Calculated properties

Within LDA, Al2CS in P3m1 is found to have a volume of 14.9 Å³/atom. Within PBE, AgIn in P-6m2 is found to have a volume of 21.4 Å³/atom.